InGaTe2, nanosheet; PBEsol (remark: doubtful); electron affinity (EA): 3.97 eV
KMgP (P4/nmm); PBEsol; G_VRH: 21.70 GPa; Young's modulus (Voigt–Reuss–Hill average): 53.30 GPa; C11: 78.82 GPa; C12: 8.81 GPa; C13: 18.80 GPa
Mg2SeTe (R3m); PBE0; calculated VBM–CBM gap: 3.26 eV
In2GaSb3 (Imm2); PET-OMat-S (machine-learned potential); bulk modulus: 38 GPa
cubic perovskite PbTiO3; PET-OMat-S+D3(BJ) (machine-learned potential); lowest q = 0 optical phonon frequency ν_opt (minus sign if imaginary): -167.8 cm-1
Ga3SbAs2 (P3m1); PBE; C44: 31.04 GPa; Poisson's ratio (Hill): 0.241; empirically predicted hardness HV: 5.042 GPa; polycrystalline longitudinal elastic wave velocity vl: 4.361 km/s; vt (polycrystal): 2.548 km/s; Debye temperature from elastic constants: 284.4 K
WMoO6 (P4cc), -2.25% biaxial strain in the (001) plane; mBJ; mh* (harmonic average over directions): 1.195 m_e
PbZnSiSe4 (I-4); PET-MAD-S 1.6+D3(BJ) (machine-learned potential); mean atomic volume: 28.5 Å3/atom
HgSO4 (F-43m); r²SCAN; electron effective mass m*: 0.45 m_e
TlGa2P3 (I-4m2), using the TlIn2P3 cell parameters; LDA (remark: doubtful); G_VRH: 34.46 GPa; Young's modulus (Voigt–Reuss–Hill average): 77.17 GPa; C11: 81.58 GPa; C12: 3.32 GPa; C13: 16.02 GPa; C33: 70.61 GPa
Bi2InGaO6 (P-6m2), 3 GPa; PBE0@PBE; calculated minimum direct band gap: 3.851 eV
Al5As4Sb (R3m), under uniaxial strain of +0.8% in the [0001] direction; PBEsol; mh* (harmonic average over directions): 0.262 m_e; total energy per atom referenced to zero strain: 0.540 meV per atom; uniaxial stress σ (positive in tension): 0.933 GPa